According to DFT (r2SCAN), an Al3Cu4(11-20) slab in R-3m, no. 166 (5.4 Å film) has a DOS within ~0.2 eV of EF of 0.394 states/eV per atom.
According to DFT (r2SCAN), an ordered Zr0.5Ti0.5Si2(010) slab in Amm2, no. 38 (7.2 Å film) has a DOS within ~0.2 eV of EF of 0.596 states/eV per atom.
According to DFT (PBEsol), a Nb5Sb4(001) slab in I4/m, no. 87 (3.6 Å film) has a DOS within ~0.2 eV of EF of 0.903 states/eV per atom.
According to revPBE, the (11-20) surface of AuAg in R-3m (5.8 Å film) (remark: doubtful) has a DOS within ~0.2 eV of EF of 0.409 states/eV per atom.
According to DFT (PBE), a (010) film of AlBN2 (about 10 Å thick (on the ordered crystal's own axes), with In for the outermost Al) has a DOS within ~0.2 eV of EF of 0.224 states/eV per atom.
According to r2SCAN+rVV10, the (100) surface of D023 HfAl3 in I4/mmm (8.0 Å film) has a DOS within ~0.2 eV of EF of 0.487 states/eV per atom.
At the vdW-DF2 level, an Al2NiCo(001) slab in P21, no. 4 (13.7 Å film) shows a DOS within ~0.2 eV of EF of 0.666 states/eV per atom.
At the DFT (LDA) level, the (100) surface of LaGeSn in I-4m2 (6.5 Å film) shows a DOS within ~0.2 eV of EF of 0.594 states/eV per atom.
At the DFT (PBE) level, a (110) film of TiRu (about 9 Å thick, with Ta for the outermost Ti) shows a DOS within ~0.2 eV of EF of 0.588 states/eV per atom.
At the DFT (PBE) level, TaWN2 in P3m1 shows a DOS within ~0.2 eV of EF of 0.742 states/eV per atom and a mean magnitude of the group velocity on the Fermi surface of 2.810 10⁵ m/s.
According to DFT (PBEsol), a Pb2W(11-20) slab in P6222, no. 180 (10.2 Å film) has a DOS within ~0.2 eV of EF of 0.749 states/eV per atom.
According to r2SCAN+D3(BJ), a (001) film of TaSi2 (tantalum disilicide) (about 8 Å thick, with Al for the outermost Si) has a DOS within ~0.2 eV of EF of 0.232 states/eV per atom.
At the PBE+D3 level, the (111) surface of Cu in Fm-3m (8.4 Å film) shows a DOS within ~0.2 eV of EF of 0.333 states/eV per atom.
According to PW91, ordered W0.5Mo0.5 in Cmmm, no. 65 has a DOS within ~0.2 eV of EF of 0.559 states/eV per atom and a mean magnitude of the group velocity on the Fermi surface of 7.638 10⁵ m/s.
At the BLYP level, TiGeSi in F222, no. 22 shows a DOS within ~0.2 eV of EF of 0.363 states/eV per atom.
According to DFT (PBEsol), an Al2CoMn(110) slab in P4/mmm, no. 123 (7.9 Å film) has a DOS within ~0.2 eV of EF of 0.814 states/eV per atom, a spin polarization P close to the Fermi level of -7.88 % and a highest spin moment of any atom of 2.761 μB.